Simulation summary

| compound | symmetry | theory | lattice thermal conductivity along the most conductive direction at 300 K (BTE, r2SCAN) [W/(m·K)] |
|---|---|---|---|
| trigonal Ba<sub>2</sub>TeCl<sub>2</sub> | #164 | r2SCAN | 2.73 |